First-principles data

Formula  System  Theory  Remark  Contribution of the gas-phase electronic energy to Δ‡G at T = 25 °C [kJ mol⁻¹]  Continuum solvation contribution to the Gibbs energy of activation at 25 °C [kJ mol⁻¹]  ΔZPE term of the free-energy barrier ΔG‡ at 25 °C [kJ mol⁻¹]  Thermal correction to ΔH‡ at 25 °C (ZPE not included) [kJ mol⁻¹]  −TΔS‡ at 25 °C [kJ mol⁻¹]
aqueous-phase reaction of OH⁻ with Si(OH)3-SiH3 (Si cluster model) that breaks the Si-Si bond  4 additional explicit water molecules, 1 M etchant, associative mechanism  ωB97M-V/SMD//B3LYP-D4  this method missed its lab check  23.6  21.0  -0.5  -5.5  13.7
Si–H bond-breaking reaction of Si(GeH3)(SiH3)(OH)–H, a cluster model for SiGe, with HF2⁻(aq)  3 additional explicit water molecules, 1 M etchant, associative mechanism  ωB97M-V/SMD//B3LYP-D4  this method missed its lab check  -78.8  77.3  0.7  0.2  52.6
breaking of the In-O bond in [In(OH)3-OSi(OH)3]⁻ (a model cluster for indium silicate) by HF in aqueous solution  3 additional explicit waters, etchant concentration 1 mol/L, via initial coordination of the entering group to the metal  ωB97M-V/SMD//B3LYP-D4  this method missed its lab check; the metal has fewer neighbors than in many solids, so may react far more easily than its film; the metal may hold too few waters; ωB97M-V's barriers on metals are below measured ones; forms with a further bridge, which can be much lower, were left out  62.2  -10.5  -13.2  -2.5  4.0
the aqueous cleavage of the Si-O bond of Si(OH)2-O in the ring Si(OH)2O(Si(OH)2O)2 (a cluster model of strained SiO2) by OH⁻  3 further explicit waters, etchant at 1 mol/L, associative path  ωB97M-V/SMD//B3LYP-D4  this method missed its lab check  67.4  -7.8  -8.6  -5.5  11.7
Si(NH2)-NH + OH⁻ reaction (aq, Si–N cleavage, corner site of the Si4(NH)6 cage model of silicon nitride, other corners bearing H)  3 additional explicit water molecules, 1 M etchant, associative mechanism  ωB97M-V/SMD//B3LYP-D4  this method missed its lab check; ωB97M-V's Si-N barriers are far below those from measured etch rates  -74.0  48.1  17.1  -3.9  63.8
the aqueous oxidation of the Ge-H bond of GeH2(GeH3)-H (a cluster model of germanium) by peracetic acid  3 further explicit waters, etchant at 1 mol/L, one-step oxidation  ωB97M-V/SMD//B3LYP-D4  this method missed its lab check; B3LYP-D4 and ωB97M-V disagree, so the saddle may be misplaced; probably too high, as this functional overestimates saddles with a long O-O bond; ωB97M-V's barriers for Ge and SiGe are far above those from measured etch rates  103.3  -15.0  -4.2  2.6  43.4
Si–C bond scission in SiF3-CH3, a molecular model of low-k organosilicate glass, via acidic hydrolysis with H3O⁺ in water  4 additional explicit water molecules, 1 M etchant, associative mechanism  ωB97M-V/SMD//B3LYP-D4  this method missed its lab check; probably too high, as the hydronium must stay beside the bond  157.7  -45.2  2.1  -4.1  60.1
aqueous cleavage of the P-O bond of [PH(O)(OH)-OPH(O)2]⁻ by water  3 additional explicit water molecules, pure water, direct pathway without an adduct  ωB97M-V/SMD//B3LYP-D4  this method missed its lab check  143.6  -44.7  -2.2  1.4  -4.7